Calculations on the aqueous cleavage of the Ga-O bond of Ga(OH)2(H2O)-OSn(OH)3 (a cluster model of an oxide of In, Ga, Zn or Sn, such as IGZO or ITO) by F⁻ (1 M etchant, 3 more waters treated explicitly, bond from the metal to the incoming group forms first) with ωB97M-V/SMD//B3LYP-D4 (remark: this method missed its lab check; includes the metal's uptake of water; the metal may hold too few waters; forms with a further bridge, which can be much lower, were left out) yield an electronic energy of the entrance-channel complex relative to the separated-reactant asymptote of -149.8 kJ mol⁻¹, a TS1 electronic energy relative to infinitely separated reactants (Ga-F bond forming, H transferring) of -138.5 kJ mol⁻¹, an electronic energy of the uncleaved intermediate with a new non-water group attached to the metal, relative to the sum of the isolated reactant energies of -177.0 kJ mol⁻¹, an electronic energy change from the isolated reactants to transition state 2 (Ga-O bond dissociation) of -142.2 kJ mol⁻¹ and a ΔE$_{el}$(separated reactants → product complex) of -149.7 kJ mol⁻¹.
Calculations on an O atom (in C2H5O; bonded to C, and to Si of the surface) of reacted MeCHO (turned into C2H5O (with H from the slab, on Si)) on hydrogen-passivated Si$_{0.5}$Ge$_{0.5}$(100)-2×1 surface (one H on each dimer atom) (adsorption density 0.82 nm⁻²) with r²SCAN on r²SCAN+rVV10 geometries (remark: one random arrangement of the alloy; other products may be lower) yield a ground-state Bader charge of O of -1.39 e, a Bader charge on O in the core-hole state, including the charge of the hole of -0.81 e and an adsorbate Bader electron gain in the core-hole state (overstates charge transfer) of 0.22.
Calculations on a surface Rh atom (bonded to 9 Rh, and to C of the adsorbate; 0.1 Å above the adsorbate-free surface's top heavy atom) beside intact adsorbed pyridine on bare Rh(111) (coverage 1.01 per nm²) with r²SCAN ΔSCF on r²SCAN+rVV10 geometries (remark: its lab check passed, but had no case like this) yield a Rh 3d5/2 BE (vs. E$_{F}$, one-point calibration to experiment) of 306.83 eV, a Rh 3d5/2 binding energy shift relative to the substrate peak of -0.39 eV, an initial-state contribution to the Rh 3d5/2 core-level shift relative to the substrate peak of -0.55 eV and a final-state component of the Rh 3d5/2 CLS (referenced to the substrate line) of 0.16 eV.
Calculations on the gas-phase dissociative ionization e⁻ + EtCOOH → C2H5⁺ + HOCO + 2 e⁻ (parent molecule: propionic acid) with r²SCAN-D4//ωB97X-D3(BJ) yield a 0 K thermochemical limit for the reaction of 11.98 eV.
With scalar-relativistic r²SCAN, we obtain for an isolated pair of neutral Xe atoms (lowest electronic state found, spin-unrestricted) a ⟨S²⟩ at 0.8 Å of 12.01, a ⟨S²⟩ at 0.9 Å of 2.00, a ⟨S²⟩ at 1 Å of 2.00, a ⟨S²⟩ at 1.1 Å of 2.00, a ⟨S²⟩ at 1.2 Å of 2.00 and a ⟨S²⟩ at 1.3 Å of 2.01.
Calculations on the elementary step SiBrI* + * → SiI* + Br* on C54-TiSi$_{2}$(111) with Si termination with RPBE//rev-vdW-DF2 (remark: not checked against measurements) yield a ΔE$_{rxn}$ (species adsorbed separately) of 0.05 eV.
Calculations on a free pair of neutral copper and lutetium atoms (lowest electronic state found, unrestricted calculation) with scalar-relativistic PBE0 (remark: unlike r2SCAN's) yield a number of excess majority-spin electrons at a distance of 1.8 Å of 0.00.
With DD-RSH-CAM, we obtain for interstitial Co in 3C-SiC (F-43m) (remark: a lower state may be missing; less sure for a partly filled d or f shell; this method missed its lab check) a (+/0) donor level above the valence band of 2.34 eV and a (+/0) donor level below the conduction band of 0.10 eV.